Calculated properties

When CuPdRhSc (Pmmm) is calculated with DFT (r2SCAN), the average Bader volume per Sc atom is 9.6 Å³, the average Bader volume per Rh atom is 18.3 Å³, the average Bader volume per Pd atom is 17.8 Å³ and the average Bader volume per Cu atom is 12.8 Å³.

We ran r2SCAN+rVV10 on POF (P21) and found that its energy above the hull (EAH) is 127 meV atom⁻¹, its E_coh per atom is 4.46 eV atom⁻¹ and its theoretical density is 2.41 g/cc.

When Zr2Hf3Sc (P-62m) is calculated with DFT (r2SCAN), the closest Hf–Zr contact distance is 3.15 Å and the closest Sc–Hf contact distance is 3.16 Å.

When NdPr2Tl3Te6 (C2/m) is calculated with r2SCAN+rVV10, the closest Nd–Te contact distance is 3.18 Å, the closest Pr–Te contact distance is 3.20 Å and the closest Tl–Te contact distance is 3.44 Å.